First-principles data

the gas-phase dissociative electron attachment e⁻ + TaMeCl → TaMe⁻ + Cl was studied in r²SCAN-D4//ωB97X-D3(BJ) (remark: not checked against measurements; a ground state's spin is unsure), where its thermochemical threshold energy at 0 K equals 4.39 eV.
Within r²SCAN+rVV10, a C atom (in CH3; bonded to 3 H, and to 3 Rh of the surface) of the adsorbed product of the step InMe3 → InMe2* + Me* on bare Rh(111) (coverage 1.01 per nm²) (remark: the product may have lower forms) is found to have a shortest bond length C-H of 1.11 Å, a longest bond length C-H of 1.12 Å, a shortest bond length C-Rh (to the surface) of 2.23 Å, a longest bond length C-Rh (to the surface) of 2.28 Å and a height above the adsorbate-free surface's top heavy atom of 1.7 Å.
A suspended (110)-oriented film, 0.65 nm in thickness, of zirconium(III) nitride (ZrN) (space group Fm-3m) (4 ML thick) was studied in PBEsol on rescaled r²SCAN geometries (remark: functionals differ widely on its moments), where its largest atomic magnetic moment equals 0.00 μB.
Ca-Ta co-doped wurtzite AlN with 4.17% Ca and 2.08% Ta on the cation sites (no applied stress, one quasirandom Al45Ca2TaN48 supercell, single-domain homogeneous reversal by way of the h-BN-type structure) was studied in DFT (r2SCAN) (remark: not checked against measurements), where its switching barrier equals 214.2 meV per formula unit, its energy of the reversed state relative to the start, with the dopants left in place equals 1.8 meV per formula unit and its spontaneous polarization (half the charge switched along c) equals 130.7 μC/cm².
Sr-Hf co-doped wurtzite AlN with 25% Sr and 25% Hf on the cation sites (σ = 0, single SQS configuration, Al24Sr12Hf12N48) was studied in r²SCAN+rVV10, where its static permittivity perpendicular to c (at fixed strain) equals 11.96 and its static permittivity along c (at fixed strain) equals 14.80.
gaseous MeSO3H⁻ (doublet, in loosely held pieces, anion of: methanesulfonic acid) was studied in ωB97X-D3(BJ), where its shortest C-H distance equals 1.084 Å, its C-S distance equals 4.238 Å, its shortest S-O distance equals 1.478 Å and its shortest O-H distance equals 0.968 Å.
the gas-phase dissociative electron attachment e⁻ + SiH2MeCl → SiH2Me⁻ + Cl was studied in CCSD(T)//ωB97X-D3(BJ) (remark: not checked against measurements), where its thermochemical threshold energy at 0 K equals 3.65 eV.
Within hybrid DFT (HSE06), P at an interstitial site (P_i) in rutile germanium(IV) oxide (remark: a lower state may be missing; this method missed its lab check) is found to have a highest stable charge of 5 e and a lowest stable charge of 0.00 e.
Within r²SCAN+rVV10//rev-vdW-DF2, gaseous TiC10H30N6Si in the saturated vapor over solid Ti2(C6H18N4Si)2(NMe2)4 (C6H18N4Si has SMILES CN(C)[Si]([N-2])(N(C)C)N(C)C) (1 formula unit per primitive cell of the P-1 molecular crystal) (remark: the same calculation in rev-vdW-DF2 missed its lab check on differences between like compounds; melting and decomposition are ignored) is found to have a mole fraction (at the temperature where the vapor pressure is 1 Torr) of 1.2e-15.
Within r²SCAN+rVV10, a slab model of the orthorhombic Pca21 ZrO2 (010) surface (free-standing, 2 cation layers) (polar axis: c, adsorbed H2O: 2 per face, cell area: 27 Å²) (remark: not checked against measurements; sensitive to the arrangement of H; the k-mesh can miss a band edge) is found to have an electron affinity (from the bulk band edge, mean of both faces) of 2.62 eV.
Within DFT (r2SCAN), 3C-SiC (F-43m) with As on 3.7% of the C sites (1.8×10²¹ cm⁻³) (periodic array of neutral dopants, at the undoped r2SCAN lattice, no spin-orbit coupling) (remark: not checked against measurements) is found to have a number of free electrons per dopant of 1.
The reaction HfCp(NMe2)3 → C11H22HfN3* + H* (by C-H scission; HfCp(NMe2)3 = (cyclopentadienyl)tris(dimethylamido)hafnium) at a full inhibitor layer of butylphosphonic acid (bound by BuPO3H2 → PC4H10O3* + ½ H2; 5.4 per nm²), less one molecule per cell, on bare W(110) (1.48 nm² cell, gas at 10 Pa) was studied in transition-state theory on r²SCAN+rVV10 (remark: not checked against measurements; from a constrained structure, not a true saddle; the final products' energy is unknown; the reference layer relaxed to a lower form; with estimated vibrations), where its log10 of the net rate per site in s⁻¹, ignoring competing reactions (150 °C) equals -67.2, its log10 of the net rate per site in s⁻¹, ignoring competing reactions (250 °C) equals -55.7 and its log10 of the net rate per site in s⁻¹, ignoring competing reactions (350 °C) equals -47.9.